{"formula": "trigonal In2Al6AsSb7", "sg": "No. 156", "case": "neutral antimony-site vacancy (VSb) (site 5 of 7), supercell size: 48 atoms", "xc": "r2SCAN", "mean radial displacement of the defect's first coordination shell (positive outward) [Å]": -0.376, "largest host-atom relaxation distance [Å]": 0.656}
{"formula": "orthorhombic TiNb5Mo6", "sg": "No. 71", "case": "neutral niobium antisite on the molybdenum site (NbMo) (next to 6 Nb and 2 Ti), supercell size: 24 atoms", "xc": "r2SCAN", "mean radial displacement of the defect's first coordination shell (positive outward) [Å]": 0.036, "largest host-atom relaxation distance [Å]": 0.046}
{"formula": "tetragonal RuIrCo", "sg": "No. 107", "case": "neutral cobalt-site vacancy (VCo), supercell size: 27 atoms", "xc": "PBEsol", "mean radial displacement of the defect's first coordination shell (positive outward) [Å]": 0.018, "largest host-atom relaxation distance [Å]": 0.041}
{"formula": "tetragonal V3Mn2Co", "sg": "No. 123", "case": "neutral manganese antisite on the cobalt site (Mn_Co), supercell size: 24 atoms", "xc": "r2SCAN", "remark": "doubtful", "mean radial displacement of the defect's first coordination shell (positive outward) [Å]": 0.004, "largest host-atom relaxation distance [Å]": 0.010}
{"formula": "monoclinic Sc4AsSb2Bi", "sg": "No. 10", "case": "neutral bismuth antisite on the arsenic site (BiAs), supercell size: 32 atoms", "xc": "r2SCAN", "mean radial displacement of the defect's first coordination shell (positive outward) [Å]": 0.147, "largest host-atom relaxation distance [Å]": 0.154}
{"formula": "tetragonal In4GaP3Sb2", "sg": "No. 119", "case": "neutral antimony-site vacancy (VSb), supercell size: 30 atoms", "xc": "r2SCAN", "mean radial displacement of the defect's first coordination shell (positive outward) [Å]": -0.458, "largest host-atom relaxation distance [Å]": 0.545}
{"formula": "trigonal Sr6SiSn2", "sg": "No. 157", "case": "neutral strontium-site vacancy (VSr) (11-fold site), supercell size: 27 atoms", "xc": "r2SCAN", "remark": "doubtful: a label or description may not fit the structure that was computed", "mean radial displacement of the defect's first coordination shell (positive outward) [Å]": -0.331}
{"formula": "tetragonal ScGa3Al2N6", "sg": "No. 115", "case": "neutral nitrogen-site vacancy (VN) (site 2 of 3), supercell size: 48 atoms", "xc": "r2SCAN", "mean radial displacement of the defect's first coordination shell (positive outward) [Å]": -0.026, "largest host-atom relaxation distance [Å]": 0.079}
{"formula": "Sr2PdGe2", "sg": "C2/m", "case": "neutral Ge vacancy (9-fold site), 30-atom cell", "xc": "r2SCAN", "remark": "doubtful: the result may have an error that comes from the set-up or the analysis", "mean radial displacement of the defect's first coordination shell (positive outward) [Å]": 0.228}
{"formula": "monoclinic PtPd5", "sg": "No. 12", "case": "neutral palladium-site vacancy (VPd) (site 3 of 3), supercell size: 36 atoms", "xc": "r2SCAN", "mean radial displacement of the defect's first coordination shell (positive outward) [Å]": -0.055, "largest host-atom relaxation distance [Å]": 0.072}
{"formula": "triclinic BaAu11Zn", "sg": "No. 2", "case": "neutral gold-site vacancy (VAu) (next to 11 Au, 1 Ba and 1 Zn), supercell size: 26 atoms", "xc": "r2SCAN", "mean radial displacement of the defect's first coordination shell (positive outward) [Å]": -0.042, "largest host-atom relaxation distance [Å]": 0.214}
{"formula": "tetragonal La4Cu2O", "sg": "No. 139", "case": "neutral oxygen-site vacancy (VO), supercell size: 35 atoms", "xc": "r2SCAN", "mean radial displacement of the defect's first coordination shell (positive outward) [Å]": 0.038, "largest host-atom relaxation distance [Å]": 0.119}
{"formula": "Nb3Co8Al", "sg": "P3m1", "case": "neutral Co-on-Nb antisite (next to 1 Al, 12 Co and 3 Nb), 36-atom cell", "xc": "PBEsol", "mean radial displacement of the defect's first coordination shell (positive outward) [Å]": -0.047, "largest host-atom relaxation distance [Å]": 0.246}
{"formula": "tetragonal Mn2Fe9Co5", "sg": "No. 123", "case": "neutral manganese-site vacancy (VMn) (site 1 of 2), supercell size: 32 atoms", "xc": "r2SCAN", "mean radial displacement of the defect's first coordination shell (positive outward) [Å]": -0.123, "largest host-atom relaxation distance [Å]": 0.123}
{"formula": "orthorhombic Y3Ru2Al9", "sg": "No. 71", "case": "neutral aluminum-site vacancy (VAl) (10-fold site), supercell size: 42 atoms", "xc": "r2SCAN", "mean radial displacement of the defect's first coordination shell (positive outward) [Å]": -0.038, "largest host-atom relaxation distance [Å]": 0.283}
{"formula": "orthorhombic PdAu3", "sg": "No. 25", "case": "neutral gold-site vacancy (VAu) (site 3 of 3), supercell size: 32 atoms", "xc": "r2SCAN", "mean radial displacement of the defect's first coordination shell (positive outward) [Å]": -0.047, "largest host-atom relaxation distance [Å]": 0.106}
{"formula": "rhombohedral Nb3Mo3CoAl", "sg": "No. 146", "case": "neutral niobium-site vacancy (VNb), supercell size: 32 atoms", "xc": "r2SCAN", "mean radial displacement of the defect's first coordination shell (positive outward) [Å]": -0.022, "largest host-atom relaxation distance [Å]": 0.164}
{"formula": "Ta4WC2N3", "sg": "P3m1", "case": "neutral Ta vacancy (site 2 of 4), 40-atom cell", "xc": "r2SCAN", "mean radial displacement of the defect's first coordination shell (positive outward) [Å]": 0.100, "largest host-atom relaxation distance [Å]": 0.154}
{"formula": "trigonal Ni2AuIn2", "sg": "No. 156", "case": "neutral gold-site vacancy (VAu) (11-fold site), supercell size: 30 atoms", "xc": "r2SCAN", "mean radial displacement of the defect's first coordination shell (positive outward) [Å]": -0.041, "largest host-atom relaxation distance [Å]": 0.121}
{"formula": "rhombohedral RbK2LaI6", "sg": "No. 146", "case": "neutral iodine-site vacancy (VI) (site 2 of 2), supercell size: 30 atoms", "xc": "r2SCAN", "mean radial displacement of the defect's first coordination shell (positive outward) [Å]": -0.205, "largest host-atom relaxation distance [Å]": 0.700}
{"formula": "pseudo-hollandite TlCr5Se8", "case": "neutral selenium-site vacancy (VSe) (site 4 of 4), supercell size: 28 atoms", "xc": "r2SCAN", "mean radial displacement of the defect's first coordination shell (positive outward) [Å]": 0.120, "largest host-atom relaxation distance [Å]": 0.601}
{"formula": "trigonal HfRhGe", "sg": "No. 157", "case": "neutral germanium-site vacancy (VGe) (next to 3 Hf and 6 Rh), supercell size: 27 atoms", "xc": "r2SCAN", "mean radial displacement of the defect's first coordination shell (positive outward) [Å]": -0.156, "largest host-atom relaxation distance [Å]": 0.498}
{"formula": "rhombohedral GaAlS3", "sg": "No. 155", "case": "neutral aluminum-site vacancy (VAl), supercell size: 70 atoms", "xc": "r2SCAN", "mean radial displacement of the defect's first coordination shell (positive outward) [Å]": 0.047, "largest host-atom relaxation distance [Å]": 0.115}
{"formula": "monoclinic In3Al5PAs7", "sg": "No. 6", "case": "neutral arsenic-site vacancy (VAs) (site 2 of 7), supercell size: 32 atoms", "xc": "r2SCAN", "mean radial displacement of the defect's first coordination shell (positive outward) [Å]": -0.133, "largest host-atom relaxation distance [Å]": 0.799}